DFT results

BaAlN (P4/nmm)
functional: r2SCAN
electric field gradient V_zz at the Al site: -6.96 10²¹ V/m²
EFG asymmetry parameter η at Al: 0.00
C_Q(²⁷Al): 24.65 MHz